Calculated properties

WSTe (R3m), sheet, 2 layers; HSE06+D3 (remark: doubtful); IP: 4.0 eV
Cl2 H3 Rb5 (C2/m), (100) surface plane, film thickness 6.2 Å; GGA-PBEsol; IP: 3.4 eV
KCaAs (P4/nmm), (100) surface, 5.1 Å film; r²SCAN; IP: 2.5 eV
CuHgSI (Pna21), (010) surface, 8.3 Å film; HSE06; IP: 6.0 eV
Hf1 S2 Se2 Zr1 (Pm), ultrathin sheet, 2 ML; HSE06+D3(BJ) (remark: doubtful); IP: 6.3 eV
B1 O3 Sb1, ultrathin sheet; HSE06; IP: 6.8 eV
B2 C8 N8 Zn1 (P-3m1), ultrathin sheet, number of layers: 1; r2SCAN+D4; IP: 10.1 eV
ordered PbS$_{0.75}$Se$_{0.25}$ (P2$_1$/m), (010) surface plane, film thickness 6.3 Å; HSE06; IP: 4.9 eV